Computed values

* niobium titanium carbide (Nb$_{2}$TiC$_{3}$) (space group C2/m), (010)-oriented surface, 9.3-Å-thick slab: r2SCAN meta-GGA theoretical bandgap 0.00 eV
* Ba3SrPd2Ag6Ga8 (space group Fmm2): r2SCAN meta-GGA theoretical bandgap 0.00 eV